Q: What does PBE+D3(BJ) give for Nb<sub>W</sub> in ordered W<sub>0.5</sub>Mo<sub>0.5</sub>S<sub>2</sub> (P-6m2, No. 187) (sublattice concentration 1/4)?
A: The substitutional energy is -0.67 eV.

Q: What does GLLB-SC give for a freestanding sheet of 2H-MoTe<sub>2</sub> (1L)?
A: The electron effective mass m* is 0.56 m0.

Task: estimate the PBE+D3(BJ) result for PbSnBr6 (R3).
Answer: unit-cell parameter a 7.204 Å, length of lattice vector c 18.17 Å, mass density 4.912 g/cm^3, average nearest-neighbor distance 2.694 Å and average interlayer spacing 6.056 Å

Q: What does SevenNet-l3i5+D3(BJ) (machine-learned potential) give for neutral Ag<sub>i</sub> in Li<sub>2</sub>AgCl<sub>3</sub> (Immm, No. 71) (30-atom cell, chemical potentials of the pure elements)?
A: The E<sub>form</sub> is 1.80 eV.

Q: What does PBEsol+D3 give for Ga2AlAs2Sb (Cm)?
A: The theoretical minimum direct band gap is 0.352 eV.

Q: What does HSE06@PBE give for a freestanding sheet of rhombohedral MoS<sub>2</sub> (1L) (remark: doubtful: the step to a band edge, which was taken from another method's bands, may not hold here)?
A: The electron affinity is 3.67 eV.
In the lab, MoS2 (P63/mmc) shows an electron affinity of 4 eV.

Q: What does PW91 give for the (111) surface of CoCu3 (Pm-3m) (8.2 Å film) (remark: doubtful: it includes the strain energy of another functional's geometry)?
A: The specific surface energy is 1.46 J/m2.

Q: What does PBE give for a (001)-oriented surface of scheelite-type SrMoO<sub>4</sub> (12.2 Å thick layer)?
A: The theoretical bandgap is 3.63 eV.